## Ga2GeMn2(10-10) surface (No. 164), 7.1 Å slab
HSE06 results
magnetization M: 1.37 Bohr magnetons per atom

## Co3Si (Cmcm), (110) surface, 14.2 Å film
r2SCAN results
magnetization M: 0.92 Bohr magnetons per atom

## BiGd2O2 (No. 69)
PBEsol results
magnetization M: 2.79 Bohr magnetons per atom

## MnPt2Se6 (No. 12)
rev-vdW-DF2+U results
magnetization M: 0.34 Bohr magnetons per atom

## NaNdO2 (No. 141)
PBEsol results
magnetization M: 0.75 Bohr magnetons per atom

## Cr2NbSe6 (No. 12), two-dimensional structure, thickness 1 layer
rVV10 results
magnetization M: 0.56 Bohr magnetons per atom

## CoAuAgSn2 (P3m1), (11-20) surface, 4.3 Å film
r2SCAN results
magnetization M: 0.31 Bohr magnetons per atom

## Au6Mn2Pd3 (No. 12)
optB86b-vdW results
magnetization M: 0.77 Bohr magnetons per atom

## GaMnNiRu(110) surface (No. 216), 6.2 Å slab
PBEsol results
magnetization M: 0.89 Bohr magnetons per atom

## Li2Te3U(010) surface (No. 12), 19.1 Å slab
PBEsol results
magnetization M: 0.33 Bohr magnetons per atom

## Ga2Gd(11-20) surface (No. 191), 4.2 Å slab
r2SCAN results
magnetization M: 2.55 Bohr magnetons per atom

## Ge2Ni2Sm(100) surface (No. 139), 4.1 Å slab
PBEsol results
magnetization M: 1.16 Bohr magnetons per atom

## CrMn3Pt12 (No. 229)
r2SCAN results
magnetization M: 1.06 Bohr magnetons per atom

## gadolinium bismuthide (No. 225)
MS-B86bl results
magnetization M: 3.50 Bohr magnetons per atom

## ScTi5Co6 (Immm), (001) surface, 6.3 Å film
r2SCAN results
remark: doubtful
magnetization M: 0.12 Bohr magnetons per atom

## Co2Fe2Ge, thin film exposing the (0001) face, around 12 Å in thickness, indices relative to the ordered structure's axes, outermost Fe exchanged for Ru
r2SCAN results
magnetization M: 1.65 Bohr magnetons per atom

## CoCu6Ni(11-20) surface (No. 160), 3.7 Å slab
r2SCAN results
magnetization M: 0.34 Bohr magnetons per atom

## Co2CrGe Heusler alloy(110) surface, 8.0 Å slab
WC results
magnetization M: 0.69 Bohr magnetons per atom

## Co2N (P-31m), (11-20) surface, 4.6 Å film
PBEsol results
magnetization M: 0.39 Bohr magnetons per atom

## Fe2PtRe (No. 12)
MS-PBEl results
remark: not the ground state
magnetization M: 0.77 Bohr magnetons per atom

## CuO6RuSr2 (No. 146)
r2SCAN results
remark: doubtful: the cell isn't fully relaxed
magnetization M: 0.40 Bohr magnetons per atom

## CoMoNb2(110) surface (No. 225), 8.8 Å slab
rev-vdW-DF2 results
magnetization M: 0.14 Bohr magnetons per atom

## Ga4Mn2Y(101) surface (No. 139), 4.0 Å slab
HSE06 results
magnetization M: 1.21 Bohr magnetons per atom

## zircon-type CrEuO4(110) surface, 10.3 Å slab
HISS results
magnetization M: 1.17 Bohr magnetons per atom

## PtSnU (No. 189)
BLYP+SOC results
magnetization M: 0.74 Bohr magnetons per atom

## AsFe2Ni(100) surface (No. 139), 5.2 Å slab
PBEsol results
magnetization M: 1.35 Bohr magnetons per atom

## F6HfMn(10-10) surface (No. 148), 8.3 Å slab
PBEsol results
magnetization M: 0.62 Bohr magnetons per atom

## F6SrVZn(11-20) surface (No. 149), 8.1 Å slab
vdW-DF-cx results
magnetization M: 0.33 Bohr magnetons per atom

## CrRh2Co (I4/mmm), (100) surface, 7.4 Å film
HSE12s results
magnetization M: 1.64 Bohr magnetons per atom

## C4Cr5O4V3 (No. 8)
PBEsol results
remark: doubtful: the cells may be in different spin or electronic states, so their differences needn't come from the stated change
magnetization M: 0.01 Bohr magnetons per atom

## GeMnY, thin film exposing the (001) face, around 14 Å in thickness, indices relative to the ordered structure's axes, outermost Y exchanged for La
LDA (VWN) results
magnetization M: 0.66 Bohr magnetons per atom

## B2FeOs2Zr (No. 65)
MS-B86bl results
magnetization M: 0.31 Bohr magnetons per atom